HSE06 run on Hf5TiRh8In2 [P2/m, monoclinic] (remark: doubtful: it includes the strain energy of another functional's geometry) finished: mixing energy relative to Hf3Rh4In and Ti3Rh4In in the R-3m structure = 2.574 meV atom⁻¹
r2SCAN run on HfTi5Rh8In2 [P2/m, monoclinic] (remark: doubtful: the cell and its end members may not have kept one structure) finished: mixing energy relative to Hf3Rh4In and Ti3Rh4In in the R-3m structure = 12.69 meV atom⁻¹